substitutional Sb on the Ti site in amorphous Ru₅₀Ti₅₀, mean over sites; PBEsol on r2SCAN geometries (remark: the same calculation in r2SCAN missed its lab check; a learned potential made the glass; only 1 site gave a value; sites were chosen for an easy hop of the host's atom); activation energy offset from titanium self-diffusion by vacancy hopping (migration energy difference minus vacancy binding energy) -0.53 eV
Y on Ti's site in amorphous Ti42Si8N50, mean over sites; PBEsol on r2SCAN geometries (remark: not checked against measurements; a learned potential made the glass; some hops differ from the host atom's; other atoms move most in some hops; sites were chosen for an easy hop of the host's atom); activation energy offset from titanium self-diffusion by vacancy hopping (migration energy difference minus vacancy binding energy) -0.74 eV